Computed values

With rev-vdW-DF2//r²SCAN+rVV10, we obtain for the reaction O-Mn(EtCp)* + NH3 → O-Mn(NH2)* + EtCpH (co-reactant's ligand exchange; following O-H* + Mn(EtCp)2 → O-Mn(EtCp)* + EtCpH; the grafted Mn is bonded to one O and one OH of the surface) on α-cristobalite SiO2(101) with 4.9 single Si-OH groups per nm² (A = 1.63 nm² per surface cell) (remark: not checked against measurements) an adsorption energy before reaction (negative if bound) of -0.83 eV and a reaction energy (from the separated reactants to the separated products, at the best site found) of 0.57 eV.